Simulation summary

We ran optB88-vdW//rev-vdW-DF2 on CH$_3$CNHCH$_2$ on Ru(10$\bar{1}$5) (remark: the same calculation in rev-vdW-DF2 missed its lab check) and found that its energy of formation from CH$_4$(g), NH$_3$(g) and H$_2$(g) is 1.81 eV.
When N on O's site in amorphous In-Ga-Zn oxide (In:Ga:Zn = 3:1:2) (at an O site originally bonded to Ga at 1.85 Å, Zn at 2.02 Å, Zn at 2.05 Å, In at 2.11 Å, Fermi level at the conduction band minimum, against ½N2 and ½O2) is calculated with HSE06 hybrid DFT (remark: a learned potential made the glass; not checked against measurements, and a related check on crystals missed; a single hole may be bound too weakly; one site in one model), the ΔE$_f$ (charge 0) is 4.90 eV.
We ran rev-vdW-DF2 on Ni(CH2CCH2)Cp adsorbed on Si-terminated NiSi2(111) (remark: this method missed its lab check) and found that its formation energy (reference species: Ni(s), CH$_4$(g), H$_2$(g)) is 7.92 eV.
We ran RPBE//rev-vdW-DF2 on Ru(CO)$_3$ adspecies on the Al termination of RuAl(100) (remark: the same calculation in rev-vdW-DF2 missed its lab check) and found that its ΔE$_{form}$ (ref. Ru(s), CH$_4$(g), H$_2$O(g), H$_2$(g)) is 3.94 eV.